First-principles data

When TaPtS2Se2 in P2/m is calculated with rev-vdW-DF2, the formation energy from the elements is -0.6 eV/atom.

When cubic LaAu in Pm-3m is calculated with HSE (remark: doubtful: it includes the strain energy of another functional's geometry), the formation energy from the elements is -0.8 eV/atom.

We ran r²SCAN+rVV10 on trigonal NbTiMoO6 in P3m1 (remark: doubtful: it includes the strain energy of another functional's geometry) and found that its formation energy from the elements is -2.4 eV/atom.

When ZrSiO4 in R-3m is calculated with GGA-PBEsol, the formation energy from the elements is -2.5 eV/atom. When ZrSiO4 (tetragonal, I41/amd) is measured, the formation enthalpy is -486.4 kcal/mol (298 K).